Computed values

* amorphous In-Ga-Zn oxide (In:Ga:Zn = 2:3:1), O atom (neighbours Zn at 1.98 Å (which has 4 O), In at 2.08 Å (4 O), Ga at 2.20 Å (4 O), In at 2.39 Å (6 O); 1.7 Å from the defect) at an O vacancy with one H 4.0 Å away (charge 0; as H on metal; the missing O was bonded to 2 In and 2 Ga; the metals nearest to the vacant site are In at 1.7 Å, Zn at 1.8 Å, Ga at 2.2 Å, Ga at 3.2 Å and Ga at 3.6 Å): r²SCAN (remark: not checked against measurements; a learned potential made the glass; it may ionize in a larger cell; this form is never the stable one in HSE06) contact hyperfine parameter for O-17 -50.7 MHz, ¹⁷O hyperfine coupling A_xx (smallest-magnitude principal value) -32.9 MHz, principal value of A(¹⁷O) with the second-largest magnitude -33.1 MHz, largest-magnitude principal value of the ¹⁷O hyperfine tensor -86.2 MHz
* In-Zn-O in the amorphous phase (In:Zn at. ratio 2:1), O atom (neighbours In at 2.12 Å (which has 6 O), In at 2.14 Å (3 O), Zn at 2.15 Å (4 O), In at 2.20 Å (5 O); 2.47 Å from the defect) at an O vacancy with one H 3.6 Å away (charge 0; as H on metal; the missing O was bonded to 3 In; the metals nearest to the vacant site are In at 2.0 Å, In at 2.0 Å, In at 2.7 Å, In at 3.4 Å and In at 3.5 Å): r²SCAN (remark: not checked against measurements; a learned potential made the glass; it may ionize in a larger cell; this form is never the stable one in HSE06) contact hyperfine parameter for O-17 -27.4 MHz, ¹⁷O hyperfine coupling A_xx (smallest-magnitude principal value) -20.2 MHz, principal value of A(¹⁷O) with the second-largest magnitude -20.3 MHz, largest-magnitude principal value of the ¹⁷O hyperfine tensor -41.5 MHz